We ran PBEsol + SOC on Ba2PtCu (R3m) and found that its free-carrier plasma frequency is 3.1 eV, its ⟨v_F²⟩^(1/2) is 0.35 ×10⁶ m/s, its electron–phonon coupling-weighted log-average phonon energy ħω_log is 7.7 meV, its Allen–Dynes root-mean-square phonon frequency ω_2 is 9.9 meV, its product λ⟨ω²⟩ of electron-phonon coupling strength and mean-square phonon energy is 34 meV² and its phonon energy at which the cumulative electron-phonon coupling λ(ω) reaches half its total is 7.8 meV. When ThRh2B2C (I4/mmm) is calculated with PBEsol + SOC, the free-carrier plasma frequency is 4.3 eV, the ⟨v_F²⟩^(1/2) is 0.68 ×10⁶ m/s, the spin-summed density of states at the Fermi energy is 0.19 per eV per atom, the electron–phonon coupling constant λ is 0.24, the electron-phonon coupling parameter for transport is 0.24 and the median phonon energy weighted by α_tr²F(ω)/ω is 20 meV.